Calculated properties

* Cu_5 on α-cristobalite SiO2(101) with 4.9 F/nm², energetically preferred flat adsorption geometry: r2SCAN+rVV10 shortest intracluster Cu–Cu distance 2.30 Å, nearest-neighbour distance to surface F 2.49 Å, Bader net charge on the supported cluster (positive = electron-deficient) 0.14 e, Hirshfeld-partitioned net spin moment on the supported cluster 1.0 μB, cluster adhesion energy referenced to the unrelaxed gas-phase cluster in its supported shape (positive means bound) 0.69 eV
* 6-atom Cu cluster on TiN(111), with a full layer of O in the places of the next N, and H on one O in three, energetically preferred 3D or upright adsorption geometry: r2SCAN+rVV10 (remark: an idealized termination) shortest intracluster Cu–Cu distance 2.31 Å, nearest-neighbour distance to surface O 1.87 Å, Bader net charge on the supported cluster (positive = electron-deficient) 0.57 e, Hirshfeld-partitioned net spin moment on the supported cluster 0.3 μB, cluster adhesion energy referenced to the unrelaxed gas-phase cluster in its supported shape (positive means bound) 3.69 eV